GeBi$_4$Te$_7$ (P$\bar{3}$m1, trigonal), chlorine dopant on a tellurium site (site 2 of 4), 1-in-21 replacement; r²SCAN+rVV10; energy of substitution -0.35 eV
BaNb$_6$AgO$_9$ (Cm, monoclinic), two dopants in close proximity; r²SCAN+D3(BJ); near-Fermi-level density of states (DOS, window half-width ≈ 0.4 eV) 0.225 states/eV per atom
Ba$_3$MgAg$_3$ (P$\bar{1}$, triclinic), neutral magnesium monovacancy, vs. pure elements, 28 atoms/cell; r2SCAN; defect formation enthalpy ΔH$_f$ 0.65 eV
PtGe$_2$, thin film exposing the (110) face, thickness ≈ 11 Å, Pd substituted for the outermost Pt; rev-vdW-DF2; workfunction 4.74 eV
K2NaI3 (Immm); r2SCAN; volume per atom 40.9 Å^3/atom
Ti$_4$MoIr$_3$ (I4/mmm, tetragonal); PET-OMAD-S (machine-learned potential); bulk modulus 214 GPa
Ba$_3$Fe$_2$PbO$_9$ (P$\bar{3}$m1, trigonal); r²SCAN+rVV10; near-Fermi-level density of states (DOS, window half-width ≈ 0.4 eV) 0.115 states/eV per atom; spin polarization near E$_F$ 71.52 %; maximum local spin moment 3.376 μ_B
BeOsSi (I4mm, tetragonal), indium dopant on a silicon site, 1-in-9 replacement; LAK; theoretical width of the largest electronic gap close to E$_F$ 0.739 eV; theoretical occupied-unoccupied gap 0.000 eV
Mg$_2$LaNbN$_4$ (Pmn2$_1$, orthorhombic), praseodymium dopant on a lanthanum site, 1-in-4 replacement; HSE06; theoretical occupied-unoccupied gap 3.510 eV; total spin moment m$_s$ of the cell 2 μ_B; maximum local spin moment 1.894 μ_B
Y$_3$RuAl$_3$Sn$_2$(10$\bar{1}$0) surface (P$\bar{6}$2m, hexagonal), film 6.2 angstroms in thickness; vdW-DF2 (remark: doubtful: it includes the strain energy of another functional's geometry); surface energy σ 0.85 J/m2
Mn$_8$Os$_2$SiGe (C2/m, monoclinic); SevenNet-0 (machine-learned potential); Voigt–Reuss–Hill shear modulus 59.69 GPa; VRH-averaged elastic modulus E 165.5 GPa; max. Γ phonon freq. (computed cell) 306.9 1/cm; ν$_H$ 0.386; longitudinal acoustic velocity (polycrystalline average) 5.479 km s⁻¹; speed of sound (shear waves, polycrystal) 2.358 km s⁻¹
CaTi$_2$O$_4$ (Cmcm, orthorhombic), gallium dopant on a titanium site, 1-in-12 replacement; r²SCAN+SOC; near-Fermi-level density of states (DOS, window half-width ≈ 0.4 eV) 0.392 states/eV per atom
TiTa$_6$Nb$_2$ (P$\bar{3}$m1, trigonal), molybdenum dopant on a niobium site, 1-in-8 replacement; PBEsol; energy of substitution -0.27 eV
Na2Ca2C3O9 (Amm2), Cl substituting for O (site 3 of 4), 11.1% Cl; r2SCAN; total spin moment m$_s$ of the cell 1 μ_B; maximum local spin moment 0.225 μ_B
Ti$_8$Co$_7$Ir (I4/mmm, tetragonal); HSE06; total magnetic moment per atom 0.44 μB per atom
BaAg$_2$Al$_2$(100) surface (P4/nmm, tetragonal), film 9.2 angstroms in thickness; r2SCAN; near-Fermi-level density of states (DOS, window half-width ≈ 0.2 eV) 0.623 states/eV per atom